anti-K2NiF4-type Ca₄As₂O, -1% uniaxial deformation along [001]; PBEsol; electron effective mass: 0.26 m0
LiTl (Fd-3m); r²SCAN; DOS within ~0.2 eV of E_F: 0.217 states/eV per atom; mean magnitude of the group velocity on the Fermi surface: 7.693 10⁵ m/s; single-crystal elastic constant C11: 29.47 GPa; single-crystal elastic constant C12: 33.24 GPa; single-crystal elastic constant C44: 15.62 GPa
La2TaSbO8 (Cm), +2% biaxial strain in the (010) plane, other dimensions held; r²SCAN (remark: doubtful: it includes the strain energy of another functional's geometry); ΔE vs. the undeformed cell: 4.758 meV atom⁻¹
NbW₂Si₆ (C222), +1% uniaxial deformation along [100]; PBEsol; maximum first-shell bond length around silicon: 2.755 Å; strain averaged over the two transverse directions: -0.170 %
Ge₆SSe₂Te₃ (C2/m), P = 3 GPa; PBE; mean atomic volume: 23 A^3/atom
NbCd (Pmma); r²SCAN; DOS within ~0.2 eV of E_F: 0.725 states/eV per atom; mean magnitude of the group velocity on the Fermi surface: 3.927 10⁵ m/s
InAlAsSb (Pmm2), P = 2 GPa; PBEsol; lattice parameter along the a axis: 5.310 Å; lattice parameter b: 5.379 Å; length of lattice vector c: 3.079 Å; mass per unit volume: 6.392 g/cm3; nearest-neighbor distance averaged over all atoms: 2.753 Å
Ca₄ZnO₅ (R3̄m); SevenNet-l3i5 (machine-learned potential); lowest zone-centre optic mode frequency (negative when imaginary): 58.93 cm⁻¹
NbWTa2Se8 (P3m1), at 6 GPa; revPBE (remark: doubtful); DOS within ~0.4 eV of E_F: 0.519 states/eV per atom
CdNiO2 (P3m1), on the lattice of CdZnO2; HSE06; maximum local spin moment: 1.627 Bohr magnetons
Ge₅Si₆C₅ (Cm), P = 4 GPa; LDA; maximum first-shell bond length around carbon: 2.029 Å; volume change: -2.882 %
IrPtNi₂Si₄ (Pm), +1% uniaxial deformation along [001]; PBEsol; calculated energy band gap: 0.0 eV
Pb₂HfRuO₆ (I4/m); PBEsol; DOS within ~0.2 eV of E_F: 0.302 states/eV per atom; spin polarization near the Fermi level: -84.88 %; maximum local spin moment: 1.350 Bohr magnetons
Zn2SSe (R3m), -1.2% uniaxial strain along [0001]; PBE; ΔE vs. the undeformed cell: 1.059 meV atom⁻¹; axial stress under uniaxial loading (tensile positive): -1.083 GPa
ordered Mg₀.₅Zn₀.₅O (P3m1); LDA; mean atomic volume: 12 A^3/atom
HfVN₂ (P6̄m2); rSCAN; mean atomic volume: 10 A^3/atom